AgZn2GaS4 (Pmn21), (110) surface by r²SCAN => ionisation energy 6.13 eV